Simulation summary

| Compound | Space group | Theory | Result |
|---|---|---|---|
| YNiSi2 | R-3m | DFT-r2SCAN | interband contribution to ε$_2$ at 3 eV 15; interband contribution to ε$_2$ at 5 eV 10 |
| Sc$_4$Cu$_3$Ag intermetallic | P4/mmm | DFT-r2SCAN | interband contribution to ε$_2$ at 0.5 eV 83; interband contribution to ε$_2$ at 0.75 eV 30; interband contribution to ε$_2$ at 1 eV 12; interband contribution to ε$_2$ at 1.25 eV 7.7; interband contribution to ε$_2$ at 1.5 eV 6.7; interband contribution to ε$_2$ at 2 eV 6.7 |
| ZrTaGa intermetallic | P4/nmm | DFT-r2SCAN | interband contribution to ε$_2$ at 0.5 eV 30; interband contribution to ε$_2$ at 0.75 eV 28; interband contribution to ε$_2$ at 1 eV 29; interband contribution to ε$_2$ at 1.25 eV 27; interband contribution to ε$_2$ at 1.5 eV 27; interband contribution to ε$_2$ at 2 eV 15 |
| AcTl$_3$ intermetallic | Pm$\bar{3}$m | DFT-r2SCAN | interband contribution to ε$_2$ at 3 eV 5.4; interband contribution to ε$_2$ at 5 eV 5.4 |
| Ge$_3$Te$_4$ | C2/m | r2SCAN+rVV10 | interband contribution to ε$_2$ at 3 eV 26; interband contribution to ε$_2$ at 5 eV 8.4 |
| HfNbMnFe intermetallic | F$\bar{4}$3m | DFT-r2SCAN | interband contribution to ε$_2$ at 0.5 eV 81; interband contribution to ε$_2$ at 0.75 eV 54; interband contribution to ε$_2$ at 1 eV 31; interband contribution to ε$_2$ at 1.25 eV 27; interband contribution to ε$_2$ at 1.5 eV 26; interband contribution to ε$_2$ at 2 eV 31 |
| Sr2Pd2In | C2/c | DFT-r2SCAN | interband contribution to ε$_2$ at 0.5 eV 62; interband contribution to ε$_2$ at 0.75 eV 51; interband contribution to ε$_2$ at 1 eV 37; interband contribution to ε$_2$ at 1.25 eV 31; interband contribution to ε$_2$ at 1.5 eV 20; interband contribution to ε$_2$ at 2 eV 12 |
| Mg$_2$ZrIr$_3$ intermetallic | Cmmm | DFT-r2SCAN | interband contribution to ε$_2$ at 0.5 eV 37; interband contribution to ε$_2$ at 0.75 eV 17; interband contribution to ε$_2$ at 1 eV 17; interband contribution to ε$_2$ at 1.25 eV 23; interband contribution to ε$_2$ at 1.5 eV 27; interband contribution to ε$_2$ at 2 eV 18 |